Crystal & Space group & Case & Theory & Remark & Result \\
\hline
AlMe2Cl adsorbed on GaAs(100)-(2×2), ending in As-S pairs & - & molecular adsorption, coverage 0.78 nm⁻² & HSE06-D3//r2SCAN+rVV10 & not checked against measurements & adsorption energy (against half a free [AlMe2Cl]2 molecule) -0.74 eV \\
GaAs (F-43m) with Si on 1.56% of the Ga sites (3.4×10²⁰ cm⁻³) & - & periodic array of neutral dopants, at the undoped r2SCAN lattice, no spin-orbit coupling & r2SCAN & the same calculation in HSE06 missed its lab check & computed change in the band gap (undoped host with as many electrons in jellium) -0.002 eV \\
short-circuited CoSi₂/o-Hf₀.₅Zr₀.₅O₂/CoSi₂ heterostructure (polar Pca2_1 phase, Si-terminated electrodes, all layers (001)-oriented) & - & 10 cation planes thick, ordered alloy, fluorite-type CoSi2 strained to fit the film, abrupt single-domain model, polarization counted from cubic fluorite, at the interface that the polarization points toward & r2SCAN+rVV10 & not checked against measurements; the electrode is strained by up to 5.1% & areal density of contacts from the film's Zr to the electrode's Si 15.1 per nm²; shortest length of contacts from the film's Zr to the electrode's Si 2.82 Å; mean length of contacts from the film's Zr to the electrode's Si 2.93 Å \\
substitutional N on the O site in amorphous Ga-Zn-O (Ga:Zn = 2:1) & - & O site originally coordinated by two Ga at 1.85 and 1.92 Å and two Zn at 2.20 and 2.24 Å & HSE06 (relaxed in HSE06) & a learned potential made the glass; not checked against measurements, and a related check on crystals missed; one site in one model; may include the glass's own relaxation & transition level below conduction band (+1/0) 1.58 eV; transition level below conduction band (0/-1) 1.40 eV; transition level above valence band (+1/-1) 1.80 eV; transition level above valence band (+1/0) 1.71 eV; transition level above valence band (0/-1) 1.89 eV \\
gaseous CrS3 & - & name: chromium trisulfide & ωB97M-V//ωB97X-D3(BJ) & not checked against measurements; spin-contaminated & vertical ionization energy 9.30 eV; adiabatic electron affinity 3.66 eV \\
single gas-phase pair of neutral Si and Ti atoms & - & zero of energy at infinitely separated atoms, lowest electronic state obtained & scalar-relativistic PBE0 & not checked against measurements & interaction energy (1 Å apart) 70.15 eV; interaction energy (1.1 Å apart) 43.46 eV; interaction energy (1.2 Å apart) 27.13 eV; interaction energy (1.3 Å apart) 17.12 eV; interaction energy (1.4 Å apart) 10.69 eV; interaction energy (1.5 Å apart) 6.171 eV \\
single gas-phase pair of neutral Be and P atoms & - & lowest electronic state obtained, classical binary collision, repulsive part of the potential only, energy in the centre-of-mass frame & scalar-relativistic PBE0 & not checked against measurements & momentum-transfer cross section (at 100 eV) 1.62 Å²; momentum-transfer cross section (at 300 eV) 0.773 Å²; momentum-transfer cross section (at 1000 eV) 0.300 Å²; momentum-transfer cross section (at 3000 eV) 0.0969 Å² \\
gas-phase dissociative electron attachment e⁻ + nPr → C2H5⁻ + CH2 & - & parent molecule: propyl radical & ωB97M-V//ωB97X-D3(BJ) & not checked against measurements & thermochemical threshold energy at 0 K 4.44 eV \\
amorphous indium gallium zinc oxide with an atomic ratio of In:Ga:Zn = 3:1:1 & - & In atom (neighbours O at 2.11, 2.12, 2.17, 2.18 and 2.22 Å; nearest metal Ga at 3.00 Å; 2.24 Å from the defect) at an O vacancy (charge +1; the missing O was bonded to 4 In; nearest metals In at 2.1 Å, In at 2.2 Å, In at 2.6 Å, In at 2.6 Å and In at 3.7 Å) & HSE06 on r2SCAN geometries & a learned potential made the glass; the structure isn't a minimum in HSE06; it may ionize in a larger cell; this form is never the stable one in HSE06 & net s spin on the atom (in its PAW sphere) 0.030 electrons; net p spin on the atom (in its PAW sphere) 0.019 electrons; net d spin on the atom (in its PAW sphere) 0.006 electrons \\
amorphous indium gallium zinc oxide with an atomic ratio of In:Ga:Zn = 5:1:6 & - & In atom (bonded to 6 O; 3.66 Å from the defect) at an O vacancy holding one H (charge +1; as H on metal; the missing O was bonded to 4 In; nearest metals In at 1.9 Å, In at 2.3 Å, In at 2.3 Å, In at 2.4 Å and In at 3.8 Å) & LAK on r2SCAN geometries & such values missed their lab check, which had only other elements; a learned potential made the glass; the sign means little, as η is near 1 & quadrupole coupling C_Q of ¹¹⁵In 239 MHz \\
amorphous ZrO2 & - & reaction Zr-O + HCl → Zr-Cl + H-O of one molecule with one Zr-O bond, at one 2 Å bond picked for a low transition state, with the attacked Zr bonded to 6 O, and the leaving O to 2 Zr at an angle of 146° to the bond & r2SCAN+rVV10 & a learned potential made the glass; other bonds change too; the molecule falls apart with next to no barrier; the attacked bond doesn't fully break & zero-point correction to the reaction energy (from the free gas and the empty glass) 0.18 eV \\
monoclinic HfO2 & P21/c & F on O's site next to interstitial N, charge 0, on the O site with 3 Hf at 2.04 to 2.14 Å, atom: O with 1 N at 1.51 Å and 3 Hf at 2.11 to 2.70 Å, part of the defect & PBEsol ΔSCF on r2SCAN geometries & such values missed their lab check & core-level O 1s binding-energy shift (relative to the mean over O's sites in the perfect crystal) 1.05 eV \\
sinoite (disilicon dinitride oxide) & - & H-F pair (Hᵢ–F_{O}), charge state -2 & r2SCAN & such values missed their lab check & initial-state N 1s binding-energy shift from the perfect crystal (one atom 2.3 Å from the defect's centre) -2.15 eV; initial-state N 1s binding-energy shift from the perfect crystal (one atom 2.6 Å from the defect's centre) -1.21 eV; initial-state N 1s binding-energy shift from the perfect crystal (mean over 2 atoms 2.8 Å from the defect's centre) -1.96 eV; initial-state N 1s binding-energy shift from the perfect crystal (one atom 3.3 Å from the defect's centre) -1.33 eV; initial-state N 1s binding-energy shift from the perfect crystal (one atom 3.4 Å from the defect's centre) -1.50 eV; initial-state O 1s binding-energy shift from the perfect crystal (one atom 3.6 Å from the defect's centre) -1.27 eV \\
amorphous ternary oxide containing indium and gallium in a mole ratio of 1 to 1 & - & O atom (bonded to 1 In and 2 Ga at 1.81 to 2.16 Å) (the lower in coupling of 2 such), defect-free, melt-quenched sample 4 & r2SCAN with semicore states & such values missed their lab check; a learned potential made the glass & quadrupole coupling C_Q of ¹⁷O 3.97 MHz \\
ferroelectric lithium metatantalate & R3c & As incorporated on the Ta sublattice (As_{Ta}) & r2SCAN with HSE06 band edges & such peaks were too low in GaN & emission peak if radiative (hole capture at charge -2) 2.32 eV \\
fluorinated m-HfO₂(-111), F areal density 18.3 × 10¹⁴ cm⁻² & - & reaction Hf(CO)2* + 4 F* → Hf vacancy + HfF4(CO)2(g) at a top Hf atom (originally bonded to already come out onto the surface, 6.3 Å from its site, and has 6 F), with surface reconstruction, 1.31 nm² surface cell & rev-vdW-DF2//r2SCAN+rVV10 & not checked against measurements; the surface has many rebuilt forms, and lower ones may exist; the surface is metastable, as it has a lower form & desorption energy of the etch product 2.28 eV \\
low-cristobalite SiO₂(101) carrying 4.9 single silanol (≡Si–OH) sites per nm² & - & etch step (*O)3Si(CF3) + HF(g) + H2O(g) → (*O)2SiF(CF3) + *OH + H2O(g) (HF breaking the Si-O back bond, with H2O as the proton's relay), 1.63 nm² surface cell & HSE06-D3(BJ)//r2SCAN+rVV10 with a CCSD(T) cluster correction & r2SCAN+rVV10 missed its lab check on barriers; a lower path may exist; the product is barely a minimum; the saddle may be that of another motion & reverse barrier (from the adsorbed products) 0.01 eV \\
Co(CO)3(NO) adsorbed on fluorinated α-Al2O3(0001), with 15.3 bridging F per nm² & - & coverage 0.73 per nm², intact & r2SCAN+rVV10 & - & net Bader charge on the adsorbate 0.02 e; vacuum level shift on adsorption 0.06 eV \\
amorphous SiBCN network in which 8% of the atoms are hydrogen (simulation cell Si₂₈B₂₄N₅₄C₈H₁₀) & - & reaction B-N + HF → B-F + H-N of one molecule with one B-N bond, at a typical 1.43 Å bond making B–N–B angles of 111° and 123°, target B bonded to 3 N, leaving N to 3 B & r2SCAN+rVV10 & this method missed its lab check on reaction energies; the glass is a bond-switching model; this glass's gap and easiest reactions may be those of defects; the attacked bond doesn't fully break & free energy of reaction (each gas at 1 bar, 25 °C) 0.40 eV; free energy of reaction (each gas at 1 bar, 400 °C) 1.00 eV; free energy of reaction (each gas at 1 bar, 900 °C) 1.79 eV \\
Ruddlesden-Popper Sr₂TiO₄ in which potassium occupies 2 of the Sr sites and tantalum occupies 2 of the Ti sites in each 4-formula-unit cell & - & most stable configuration found, cell and ions fully relaxed, Cm symmetry & PBEsol & not checked against measurements; its symmetry isn't settled & lowest zone-center optical phonon (28-atom cell, no LO-TO splitting) 20 cm-1; highest zone-center optical phonon (28-atom cell, no LO-TO splitting) 944 cm-1 \\
fluorinated rutile SnO2(110), with 4.7 terminal F and 4.7 bridging F per nm² & - & etch step *SnF + *O + HF(g) + HF(g) → *SnF-F + *O-H + HF(g) (HF splitting its H-F bond over SnF and O, with a second HF as the proton's relay), 1.29 nm² surface cell & r2SCAN+rVV10 & sensitive to the slab's thickness; the saddle covers only a later part of the step & change in the cell's outward dipole (at the transition state, from the surface before the step) 0.10 e Å \\
pre-reaction complex of the gas-phase insertion TaF₅ + SiF₂ → Ta(SiF₃)F₄ & - & S = 0 & ωB97M-V//ωB97X-D3(BJ) & not checked against measurements & enthalpy at 298 K relative to the separated reactants -66.3 kJ/mol \\
surface reaction CH₂N* → CH₂* + N* on the Si-terminated PtSi(011) surface (axes b < a < c) & - & - & harmonic transition-state theory on optB88-vdW//rev-vdW-DF2 & the same calculation in rev-vdW-DF2 missed its lab check on barriers; the surface itself rearranges; a much lower path may exist & log10 of the forward rate constant in s⁻¹ (200 °C) -10.5; log10 of the forward rate constant in s⁻¹ (300 °C) -6.5; log10 of the forward rate constant in s⁻¹ (400 °C) -3.7 \\
gas-phase dissociation Sb(OMe)2 → Sb(OMe) + OCH3 & - & - & B2GP-PLYP-D3(BJ)//ωB97X-D3(BJ) & not checked against measurements & bond dissociation energy at 0 K 2.88 eV \\
reaction cyclo[C(CH2CH3)CH2CH2CHCH]* → EtCpH* + H* on Al/Ni-terminated NiAl(110) & - & EtCpH: 1-ethylcyclopentadiene & harmonic transition-state theory on optB88-vdW//rev-vdW-DF2 & the same calculation in rev-vdW-DF2 missed its lab check on barriers & log10 of the forward rate constant in s⁻¹ (200 °C) 7.8; log10 of the forward rate constant in s⁻¹ (300 °C) 8.8; log10 of the forward rate constant in s⁻¹ (400 °C) 9.6; log10 of the backward rate constant in s⁻¹ (300 °C, per site at unit coverages) 8.9 \\
polar orthorhombic (Pca21) HfO₂ with Ba on 3.12% of the cation sites and compensating vacancies on 1.56% of the O sites & - & Hf₃₁BaO₆₃ SQS supercell, one configuration, matched to the polar phase's (111) plane at -1% biaxial strain, own lowest-energy orientation & PBEsol & not checked against measurements & shortest edge of the pseudocubic cell 5.002 Å; middle edge of the pseudocubic cell 5.048 Å; longest edge of the pseudocubic cell 5.226 Å \\
polar orthorhombic (Pca21) ZrO₂ with Pb on 9.38% of the cation sites and compensating vacancies on 4.69% of the O sites & - & at zero stress, single quasirandom Zr₂₉Pb₃O₆₁ supercell without domain walls, tensor axes: 1 long axis, 3 along P (P = 0 in fluorite) & HSE06 & not checked against measurements & elastic constant C11 265 GPa; elastic constant C22 288 GPa; elastic constant C33 307 GPa; elastic constant C23 88 GPa; elastic constant C13 76 GPa; elastic constant C12 98 GPa \\
decomposition of chemisorbed or physisorbed CH₃CH to surface-bound CH₂CH and H on Ni/Si-terminated NiSi(111) & - & - & rev-vdW-DF2 & not checked against measurements & reaction energy (each species adsorbed separately) -0.65 eV \\
amorphous ternary oxide containing indium and zinc in a mole ratio of 1 to 1 & - & O atom (bonded to 3 In and 1 Zn; to 4 In without the defect; 3.74 Å from the defect) at interstitial H (charge -1; as a hydroxyl; nearest metals In at 2.6 Å, In at 2.7 Å, In at 2.7 Å, Zn at 2.9 Å and Zn at 3.1 Å) & r2SCAN & such values missed their lab check; a learned potential made the glass; metals trap two of the electrons, and in HSE06 such forms are almost never as stable as charge +1; includes a lasting rearrangement of the glass & quadrupole coupling C_Q of ¹⁷O 2.98 MHz; field-gradient asymmetry η 0.43 \\
copper cluster containing 6 atoms, supported on aluminum(111) & - & not reacted with the substrate & RPBE & the same calculation in r2SCAN+rVV10 missed its lab check & energy of the heaped or upright form less the flat-lying form 0.61 eV \\
isolated Cr atom on unsupported graphene with a divacancy whose rim has 4 C sites occupied by N & - & - & r2SCAN+rVV10 & this method missed its lab check & binding energy (at its deepest site, against the free atom, positive if bound) 7.06 eV; energy relative to bulk Cr (at its deepest site) -3.31 eV; energy relative to an adatom on the pristine sheet (at its deepest site) -6.64 eV \\
amorphous indium gallium zinc oxide with an atomic ratio of In:Ga:Zn = 1:4:1 & - & O atom (bonded to 1 In and 2 Ga; 3.70 Å from the defect) at an O vacancy (charge +2; the missing O was bonded to 2 In and 1 Ga; nearest metals Ga at 2.2 Å, In at 2.5 Å, In at 2.6 Å, Ga at 3.1 Å and In at 3.4 Å) & r2SCAN & such values missed their lab check; a learned potential made the glass & quadrupole coupling C_Q of ¹⁷O 6.48 MHz; field-gradient asymmetry η 0.30 \\